Crystal  Space group  Theory  Volume per atom [Å³ per atom]
V<sub>2</sub>Cs<sub>3</sub>Br<sub>7</sub>  Cmmm  r2SCAN  35.2
LuHBr<sub>2</sub>  R3m  r2SCAN+rVV10  20.9